## FrRuCl2F4 (P-1)
PBEsol results
remark: not the ground state; doubtful: the cell and its end members may not have kept one structure
ΔH_mix relative to FrRuF6 (R-3) and FrRuCl6 (R-3): 8.455 meV/atom